{"compound": "monoclinic Al3Ag2LiO6", "space_group": "No. 12", "method": "PBEsol", "bulk modulus [GPa]": 153}
{"compound": "trigonal Zn4CdTe5", "space_group": "No. 156", "system": "biaxially strained by -2% in the (0001) plane", "method": "r²SCAN", "lattice constant a [Å]": 4.281, "cell length c [Å]": 36.55, "density [g cm⁻³]": 5.793, "average distance from each atom to its closest neighbor [Å]": 2.648, "minimum first-shell distance around Cd [Å]": 2.763, "longest Cd–X distance (X = first-shell neighbor) [Å]": 2.809}